* Co2La3N3Si2(100) slab (I4/mmm, #139), 5.7 Å thick: r2SCAN meta-GGA surface energy per unit area 1.88 J/m²
* Ni2Pt, (010) slab, ~11 Å thick: HISS (remark: doubtful: the cells may be in different spin or electronic states, so their differences needn't come from the stated change) D(E) averaged from about 0.2 eV below to about 0.2 eV above EF 0.227 states/eV per atom, degree of spin polarisation around EF 3.66 %, largest single-site spin moment (m_max) 1.376 μB
* TaWMo2 (Imm2), (010) surface, 6.7 Å film: DFT (PBEsol) work function 4.81 eV
* BiSbSc2 (P6_3/mmc, #194), P_Sb center, 25% P doping: optB86b-vdW D(E) averaged from about 0.4 eV below to about 0.4 eV above EF 0.323 states/eV per atom
* Pb2Ru (P4_2/mnm, #136): r2SCAN meta-GGA volume per atom 26.1 Å^3/atom
* GeSc2Se4 (R3m, #160), V_Sc[0] center (site 1 of 2), supercell of 28 atoms: r2SCAN+D3(BJ) calculated largest eigenvalue gap in the neighborhood of the Fermi level 0.586 eV, calculated electronic gap between occupied and empty levels 0.000 eV
* CaNiPN (P4/nmm), (100) surface, 10.9 Å film: DFT-LDA (remark: doubtful: it includes the strain energy of another functional's geometry) surface energy per unit area 1.54 J/m²
* Ca2CuIrN (P4/mmm, #123): r2SCAN meta-GGA unit-cell parameter a 4.983 Å, lattice parameter c 3.749 Å
* OSZn2(110) slab (I-42d, #122), 8.7 Å thick: DFT (PBEsol) ionisation energy 6.00 eV
* Mg3Au2InGe3 (Cm): DFT (PBEsol) mean Ge–neighbor distance (4 nearest neighbors) 2.612 Å, mean In–neighbor distance (4 nearest neighbors) 2.757 Å
* Sn2Si6C7Ge (Cm): DFT (PBEsol) D(E) averaged from about 0.4 eV below to about 0.4 eV above EF 0.088 states/eV per atom
* Br6CaIn2Pb (R3, #146): DFT (PBEsol) mean clamped-ion dielectric constant 4.475, static refractive index n(0) averaged over directions 2.115
* Co2Fe8Si(100) slab (C2/m, #12), 13.7 Å thick: DFT-LDA work function 4.78 eV
* cuprous phosphide (P6_3cm, #185), V_Cu[0] center (site 3 of 4), P-rich case, periodic cell with 24 atoms: PET-OMat-S (machine-learned potential) formation energy -0.08 eV
* SrMgPd (Pnma), (100) surface, 7.5 Å film: DFT (PBEsol) calculated band gap 0.00 eV
* H2ILa (R-3m, #166), two-dimensional crystal, layer count 2: HSEsol calculated Eg (direct) 3.322 eV, orientationally averaged effective hole mass (harmonic average) 0.738 m_0